With r2SCAN, we obtain for RaN6 [I422, #97] a formation energy from the elements of -0.18 eV per atom. With r2SCAN, we obtain for ordered In0.75Ga0.25S [Cm, #8] a formation energy from the elements of -0.71 eV per atom. Calculations on MoVLiO4 [Imma, #74] with r2SCAN yield a formation energy from the elements of -2.29 eV per atom. Calculations on IrRhEr2 [P4/mmm, #123] with r2SCAN yield a formation energy from the elements of -1.01 eV per atom. Calculations on Sn2Na2O3 [I213, #199] with r2SCAN+rVV10 yield a formation energy from the elements of -1.56 eV per atom. With r2SCAN, we obtain for Mn4SeS3 [P3m1] a formation energy from the elements of -1.07 eV per atom. With PBE, we obtain for Ta3CeN5 [Cmcm, #63] a formation energy from the elements of -1.19 eV per atom. With HSE06, we obtain for TiReF8 [Cmmm] a formation energy from the elements of -2.77 eV per atom. With r2SCAN+rVV10, we obtain for La2ICl2 [C2/m, #12] a formation energy from the elements of -2.02 eV per atom. With r2SCAN, we obtain for Pd3Li2O7 [P-3c1, #165] a formation energy from the elements of -0.90 eV per atom. With PBE, we obtain for CrSO4F [C2/c, #15] a formation energy from the elements of -1.71 eV per atom. Calculations on CrMgRb2F6 [P4/mbm, #127] with r2SCAN+U yield a formation energy from the elements of -3.21 eV per atom. With r2SCAN, we obtain for VMgGe [I4/mmm, #139] a formation energy from the elements of -0.27 eV per atom. With HSE06, we obtain for MgAc2SiO6 [Fm-3m, #225] a formation energy from the elements of -3.25 eV per atom. With PBE, we obtain for CrCsI3 [C2/c, #15] a formation energy from the elements of -0.82 eV per atom. With r2SCAN, we obtain for RhAsO4 [I41md, #109] a formation energy from the elements of -1.11 eV per atom. Calculations on YCuP [P63/mmc] with r2SCAN yield a formation energy from the elements of -1.13 eV per atom. Calculations on Fe3CoLi4O8 [Pm, #6] with r2SCAN+U yield a formation energy from the elements of -1.84 eV per atom. Calculations on BeAs2 [C2/c, #15] with r2SCAN+rVV10 yield a formation energy from the elements of -0.24 eV per atom. With r2SCAN, we obtain for Au7Pd7Tb2 [P-42m, #111] a formation energy from the elements of -0.47 eV per atom. Calculations on Nb3Ru5B2 [P4/mbm] with PBE yield a formation energy from the elements of -0.46 eV per atom. Calculations on AuCuIBr [Cmme, #67] with r2SCAN+D3 yield a formation energy from the elements of -0.13 eV per atom. Calculations on AlMgKF6 [P4mm, #99] with r2SCAN yield a formation energy from the elements of -3.67 eV per atom. With r2SCAN, we obtain for V2MnSrNa2O8 [P21/c, #14] a formation energy from the elements of -2.63 eV per atom. With PBE, we obtain for VLiCs2O4 [F-43m, #216] a formation energy from the elements of -2.20 eV per atom. With r2SCAN+U, we obtain for FeHPO4·H2O [P21, #4] a formation energy from the elements of -1.72 eV per atom. With PBE, we obtain for PtNa2O3 [C2/m, #12] a formation energy from the elements of -1.15 eV per atom. With r2SCAN, we obtain for Al3BeSiN5 [P1, #1] a formation energy from the elements of -1.51 eV per atom. Calculations on NaSCN [Pnma] with r2SCAN yield a formation energy from the elements of -0.45 eV per atom. Measurements on it find a formation enthalpy of -41.73 kcal/mol (thiocyanate, 298 K). Calculations on Zr2Lu4O7N2 [C2/m, #12] with HSE06 yield a formation energy from the elements of -3.13 eV per atom. Calculations on NbSiBr7Cl [C2/m, #12] with r2SCAN+rVV10 yield a formation energy from the elements of -1.02 eV per atom. With r2SCAN, we obtain for Hf2N [P-3m1, #164] a formation energy from the elements of -1.36 eV per atom.